Relaxed structures from a DFT study of interstitial C in SiC (F-43m); 3C polytype

They can include metastable forms, forms that only their symmetry keeps from distorting, and reference structures, such as a clean host or a free molecule. Many lattices were held, and may come from another functional. Learned potentials proposed many of the starting structures, and made any amorphous part.

A supercell with the defect (46 C and 45 Si atoms, net moment 2 μB), relaxed in r2SCAN:
91
Lattice="6.535 6.535 -4.3567 -6.535 4.3567 -6.535 -6.535 4.3567 6.535" pbc="T T T"
Si 0.079 10.814 -10.668
C -1.094 9.737 -9.71
Si 0.004 8.675 -8.665
Si -2.194 10.879 -8.675
C -1.093 7.616 -7.591
C -3.286 9.791 -7.599
C 1.106 9.79 -7.602
Si -4.37 6.519 -6.526
Si -2.186 8.707 -6.518
Si 2.199 8.692 -6.53
Si -4.376 10.889 -6.521
Si 0.005 10.884 -6.528
C -1.09 5.455 -5.479
C -3.28 7.614 -5.443
C 1.101 7.618 -5.448
C -5.46 9.794 -5.44
C -1.09 9.8 -5.443
C -3.279 11.983 -5.444
C -5.484 14.192 -5.428
C -5.378 5.446 -5.349
Si -2.177 6.516 -4.37
Si 2.195 6.551 -4.352
Si -4.367 8.705 -4.36
Si 0.008 8.704 -4.366
Si -6.555 10.894 -4.362
Si -2.183 10.89 -4.362
Si -4.371 13.076 -4.362
Si -4.313 4.348 -4.306
Si -6.527 6.543 -4.319
C -1.083 3.336 -3.356
C -7.628 5.442 -3.253
C 1.102 5.45 -3.278
C -1.081 7.594 -3.302
C -3.275 9.791 -3.288
C 1.096 9.795 -3.28
C -5.472 11.981 -3.29
C -3.237 5.436 -3.236
C -5.441 7.629 -3.245
C 3.198 7.623 -3.17
C -7.631 9.832 -3.234
Si -2.143 4.346 -2.17
Si 2.174 4.357 -2.175
Si -8.723 6.538 -2.173
Si -4.348 6.53 -2.173
Si 0.006 6.532 -2.183
Si -6.538 8.719 -2.17
Si -2.178 8.668 -2.237
Si -8.72 10.911 -2.161
Si -4.393 10.885 -2.231
Si 2.133 8.719 -2.126
C -1.089 9.731 -1.185
C -3.332 11.981 -1.18
C -3.23 3.239 -1.07
C 1.062 3.241 -1.103
C -5.439 5.44 -1.088
C -1.071 5.442 -1.091
C -7.628 7.623 -1.092
C -3.258 7.621 -1.102
C 1.058 7.627 -1.056
C -9.814 9.811 -1.088
C -5.444 9.807 -1.097
C -1.089 1.1 -0.4
Si -2.258 10.806 -0.221
Si -0.014 4.347 0.009
Si -4.344 4.353 -0.005
Si -6.528 6.539 -0.008
Si -2.164 6.536 -0.017
Si -8.719 8.717 -0.012
Si -4.343 8.721 -0.017
Si -0.033 8.724 0.007
Si -6.53 10.892 -0.001
Si -2.261 2.265 0.228
C -7.622 5.448 1.078
C -3.24 5.451 1.065
C -9.809 7.631 1.076
C -5.43 7.64 1.066
C -1.104 7.629 1.09
C -3.238 9.83 1.069
C -1.088 3.339 1.189
Si -6.525 4.35 2.145
Si -8.718 6.544 2.147
Si -4.312 6.55 2.128
Si -6.524 8.755 2.129
Si -2.187 4.402 2.23
Si -2.165 8.726 2.185
C -5.374 5.45 3.173
C -3.287 3.28 3.291
C -3.266 7.638 3.263
Si -6.448 6.617 4.139
Si -4.375 4.381 4.361
C -7.614 5.436 4.76

A supercell with the defect (46 C and 45 Si atoms, net moment 2 μB), relaxed in HSE06:
91
Lattice="6.535 6.535 -4.3567 -6.535 4.3567 -6.535 -6.535 4.3567 6.535" pbc="T T T"
Si 0.08 10.812 -10.667
C -1.093 9.736 -9.709
Si 0.004 8.675 -8.664
Si -2.193 10.879 -8.676
C -1.093 7.615 -7.59
C -3.285 9.791 -7.599
C 1.106 9.79 -7.602
Si -4.37 6.52 -6.526
Si -2.186 8.707 -6.517
Si 2.198 8.692 -6.53
Si -4.375 10.889 -6.521
Si 0.005 10.884 -6.528
C -1.09 5.455 -5.479
C -3.28 7.614 -5.443
C 1.101 7.618 -5.447
C -5.459 9.794 -5.44
C -1.09 9.8 -5.443
C -3.279 11.983 -5.444
C -5.484 14.191 -5.428
C -5.377 5.446 -5.349
Si -2.177 6.515 -4.37
Si 2.195 6.551 -4.352
Si -4.367 8.704 -4.36
Si 0.008 8.705 -4.366
Si -6.556 10.894 -4.362
Si -2.182 10.89 -4.362
Si -4.37 13.076 -4.362
Si -4.313 4.348 -4.306
Si -6.528 6.543 -4.32
C -1.083 3.337 -3.356
C -7.628 5.442 -3.253
C 1.102 5.45 -3.278
C -1.081 7.593 -3.303
C -3.275 9.791 -3.289
C 1.096 9.795 -3.28
C -5.473 11.982 -3.291
C -3.237 5.436 -3.236
C -5.441 7.628 -3.246
C 3.197 7.623 -3.17
C -7.631 9.833 -3.233
Si -2.143 4.346 -2.17
Si 2.175 4.357 -2.175
Si -8.723 6.538 -2.174
Si -4.348 6.53 -2.173
Si 0.006 6.532 -2.184
Si -6.538 8.719 -2.17
Si -2.179 8.667 -2.238
Si -8.72 10.911 -2.16
Si -4.394 10.885 -2.232
Si 2.132 8.719 -2.125
C -1.09 9.731 -1.186
C -3.333 11.981 -1.181
C -3.231 3.239 -1.07
C 1.062 3.242 -1.103
C -5.439 5.44 -1.088
C -1.071 5.442 -1.091
C -7.628 7.623 -1.092
C -3.258 7.621 -1.102
C 1.057 7.627 -1.055
C -9.814 9.811 -1.088
C -5.444 9.807 -1.097
C -1.09 1.099 -0.403
Si -2.259 10.805 -0.223
Si -0.014 4.347 0.009
Si -4.344 4.353 -0.005
Si -6.528 6.539 -0.007
Si -2.164 6.536 -0.017
Si -8.719 8.717 -0.012
Si -4.343 8.721 -0.017
Si -0.033 8.724 0.008
Si -6.529 10.892 -0.001
Si -2.263 2.266 0.229
C -7.622 5.448 1.078
C -3.24 5.45 1.064
C -9.809 7.631 1.077
C -5.43 7.64 1.066
C -1.105 7.628 1.09
C -3.238 9.83 1.07
C -1.089 3.34 1.19
Si -6.525 4.351 2.146
Si -8.718 6.543 2.148
Si -4.311 6.55 2.128
Si -6.524 8.755 2.129
Si -2.187 4.403 2.231
Si -2.165 8.726 2.185
C -5.373 5.451 3.173
C -3.287 3.28 3.291
C -3.266 7.637 3.264
Si -6.447 6.618 4.139
Si -4.375 4.38 4.361
C -7.615 5.436 4.761

A supercell with the defect (46 C and 45 Si atoms, net moment 2 μB), relaxed in PBEsol:
91
Lattice="6.535 6.535 -4.3567 -6.535 4.3567 -6.535 -6.535 4.3567 6.535" pbc="T T T"
Si 0.086 10.827 -10.675
C -1.096 9.746 -9.725
Si 0.005 8.679 -8.671
Si -2.193 10.882 -8.682
C -1.093 7.621 -7.59
C -3.285 9.793 -7.601
C 1.105 9.79 -7.603
Si -4.368 6.521 -6.525
Si -2.186 8.71 -6.517
Si 2.197 8.692 -6.528
Si -4.375 10.89 -6.522
Si 0.004 10.884 -6.529
C -1.091 5.45 -5.479
C -3.278 7.615 -5.443
C 1.1 7.617 -5.447
C -5.459 9.794 -5.441
C -1.09 9.801 -5.441
C -3.279 11.984 -5.445
C -5.484 14.195 -5.429
C -5.371 5.451 -5.343
Si -2.178 6.512 -4.372
Si 2.194 6.549 -4.354
Si -4.368 8.705 -4.361
Si 0.007 8.704 -4.366
Si -6.557 10.895 -4.364
Si -2.183 10.891 -4.361
Si -4.37 13.077 -4.362
Si -4.309 4.346 -4.302
Si -6.528 6.544 -4.318
C -1.086 3.328 -3.342
C -7.628 5.441 -3.255
C 1.103 5.449 -3.277
C -1.08 7.588 -3.306
C -3.276 9.791 -3.289
C 1.096 9.795 -3.281
C -5.473 11.984 -3.293
C -3.235 5.436 -3.233
C -5.44 7.63 -3.245
C 3.2 7.623 -3.178
C -7.63 9.838 -3.23
Si -2.143 4.347 -2.165
Si 2.174 4.356 -2.175
Si -8.722 6.537 -2.175
Si -4.349 6.529 -2.173
Si 0.007 6.53 -2.183
Si -6.539 8.719 -2.17
Si -2.181 8.662 -2.244
Si -8.72 10.915 -2.158
Si -4.397 10.883 -2.233
Si 0.009 10.884 -2.211
Si 2.133 8.721 -2.127
C -1.09 9.724 -1.195
C -3.335 11.979 -1.177
C -3.236 3.244 -1.072
C 1.062 3.237 -1.102
C -5.441 5.441 -1.088
C -1.069 5.441 -1.089
C -7.629 7.622 -1.093
C -3.259 7.621 -1.102
C 1.058 7.628 -1.056
C -9.813 9.811 -1.088
C -5.445 9.807 -1.097
C -1.055 1.165 -0.408
Si -2.275 10.779 -0.228
Si -0.013 4.344 0.011
Si -4.346 4.355 -0.005
Si -6.531 6.538 -0.007
Si -2.163 6.536 -0.018
Si -8.719 8.714 -0.013
Si -4.348 8.718 -0.017
Si -0.032 8.727 0.007
Si -6.53 10.892 -0.002
Si -2.269 2.289 0.233
C -7.623 5.448 1.08
C -3.239 5.45 1.064
C -9.808 7.629 1.079
C -5.434 7.637 1.068
C -1.105 7.629 1.087
C -3.246 9.822 1.071
C -1.087 3.348 1.201
Si -4.311 6.551 2.128
Si -6.523 8.751 2.135
Si -2.189 4.408 2.238
Si -8.718 6.539 2.154
Si -2.167 8.725 2.182
C -5.371 5.446 3.172
C -3.287 3.279 3.291
C -3.267 7.638 3.264
Si -6.447 6.603 4.149
Si -4.373 4.379 4.361
C -7.605 5.38 4.764

A supercell with the defect (46 C and 45 Si atoms, net moment 2 μB), relaxed in RPBE:
91
Lattice="6.535 6.535 -4.3567 -6.535 4.3567 -6.535 -6.535 4.3567 6.535" pbc="T T T"
Si 0.083 10.815 -10.669
C -1.096 9.737 -9.714
Si 0.005 8.675 -8.666
Si -2.194 10.88 -8.678
C -1.094 7.617 -7.589
C -3.286 9.791 -7.599
C 1.106 9.79 -7.602
Si -4.369 6.52 -6.526
Si -2.186 8.708 -6.517
Si 2.198 8.692 -6.529
Si -4.375 10.889 -6.521
Si 0.004 10.884 -6.529
C -1.091 5.453 -5.48
C -3.28 7.614 -5.443
C 1.101 7.618 -5.447
C -5.459 9.794 -5.44
C -1.09 9.801 -5.442
C -3.279 11.984 -5.444
C -5.485 14.193 -5.429
C -5.375 5.449 -5.348
Si -2.178 6.514 -4.371
Si 2.196 6.551 -4.353
Si -4.368 8.704 -4.36
Si 0.008 8.704 -4.367
Si -6.557 10.894 -4.362
Si -2.182 10.891 -4.361
Si -4.371 13.076 -4.363
Si -4.311 4.347 -4.305
Si -6.528 6.543 -4.321
C -1.085 3.336 -3.352
C -7.628 5.442 -3.255
C 1.103 5.45 -3.278
C -1.08 7.591 -3.305
C -3.275 9.792 -3.289
C 1.096 9.795 -3.281
C -5.473 11.983 -3.292
C -3.236 5.436 -3.234
C -5.441 7.629 -3.245
C 3.196 7.622 -3.171
C -7.63 9.835 -3.231
Si -2.143 4.346 -2.168
Si 2.174 4.356 -2.175
Si -8.723 6.537 -2.175
Si -4.349 6.529 -2.173
Si 0.007 6.531 -2.184
Si -6.539 8.719 -2.17
Si -2.18 8.665 -2.241
Si -8.721 10.913 -2.159
Si -4.395 10.883 -2.233
Si 2.131 8.721 -2.124
C -1.088 9.726 -1.19
C -3.334 11.981 -1.179
C -3.232 3.241 -1.072
C 1.062 3.24 -1.101
C -5.44 5.44 -1.088
C -1.069 5.442 -1.09
C -7.628 7.622 -1.092
C -3.258 7.621 -1.102
C 1.057 7.627 -1.054
C -9.814 9.811 -1.088
C -5.444 9.807 -1.097
C -1.085 1.119 -0.4
Si -2.264 10.794 -0.225
Si -0.013 4.346 0.01
Si -4.345 4.354 -0.006
Si -6.529 6.539 -0.007
Si -2.163 6.536 -0.018
Si -8.719 8.716 -0.013
Si -4.344 8.721 -0.017
Si -0.033 8.724 0.008
Si -6.529 10.892 -0.001
Si -2.269 2.278 0.233
C -7.622 5.448 1.08
C -3.239 5.45 1.063
C -9.809 7.63 1.077
C -5.43 7.64 1.066
C -1.106 7.629 1.089
C -3.239 9.828 1.071
C -1.087 3.344 1.194
Si -6.525 4.35 2.146
Si -4.309 6.551 2.126
Si -6.522 8.755 2.13
Si -2.189 4.406 2.234
Si -8.717 6.542 2.151
Si -2.167 8.725 2.184
C -5.37 5.448 3.171
C -3.287 3.279 3.291
C -3.267 7.638 3.264
Si -6.442 6.617 4.14
Si -4.375 4.38 4.362
C -7.606 5.415 4.759
